DFT results

formula, space group, method, result
K2PuO2Cl4, C2/m, r2SCAN+U, magnetisation 0.10 T
La4Au3Sn, "Pmm2, #25", r2SCAN, magnetisation 0.015 T; spin polarisation at Fermi level 5 %
Rh3Sn, I4/mmm, r2SCAN, magnetisation 0.17 T; spin polarisation at Fermi level 52 %
Sc2Zn3In, "Fmmm, #69", r2SCAN, magnetisation 0.076 T; spin polarisation at Fermi level 14 %
AuNb4P2S20, "C2/c, #15", r2SCAN+rVV10, magnetisation 0.019 T; spin polarisation at Fermi level -99 %
Cu3MoS4, P-43m, r2SCAN, magnetisation 0.072 T; spin polarisation at Fermi level 100 %
SrCuCrSe3, "Cmcm, #63", r2SCAN, magnetisation 0.27 T; spin polarisation at Fermi level 80 %
Mn3Pd3Pt2, "Cmmm, #65", r2SCAN, magnetisation 0.42 T; spin polarisation at Fermi level -23 %
Bi6GaO12, "R-3, #148", r2SCAN, magnetisation 0.073 T; spin polarisation at Fermi level 3 %
CeAmSe3, "Cmcm, #63", r2SCAN+rVV10, magnetisation 0.59 T; spin polarisation at Fermi level 100 %
TiCrNi14, "P4/mmm, #123", r2SCAN, magnetisation 0.28 T; spin polarisation at Fermi level -83 %
Sc3C2Sb, "P6_3/mmc, #194", r2SCAN, magnetisation 0.019 T; spin polarisation at Fermi level -40 %
HfTaRu2, "P4/mmm, #123", r2SCAN, magnetisation 0.066 T; spin polarisation at Fermi level 45 %
BaSr2, R-3m, r2SCAN, magnetisation 0.002 T
InPuBr4, "C2/c, #15", r2SCAN+U, magnetisation 0.26 T
Y5Pa2O12, "C2/m, #12", r2SCAN, magnetisation 0.041 T